First-principles data

Crystal  System  Method  Remark  Transition level above valence band of Si (+1/0) [eV]  Transition level above valence band of Si (+1/-1) [eV]
O₂Si≡Si• centre near the SiO2/Si(001) interface, model 2  0.9 Å into the a-SiO2 from interface 1  HSE06  one site in one model; one charge is only metastable; the defect moves or rebonds away from this site; a nearby site is lower; a lower state of another sort isn't counted; this method missed its lab check  1.75  1.53